DFT results

With HSE06 on r2SCAN+rVV10 geometries, we obtain for a vacuum-separated HfO2 (011) slab containing 8 cation layers and constructed from the monoclinic structure (space group P21/c) (with 1 × (3 O replaced by 2 N) on each face per 37 Å² cell) (remark: not checked against measurements; the k-mesh can miss a band edge) an electron affinity E_vac − EC (avg. of both sides) of 1.32 eV.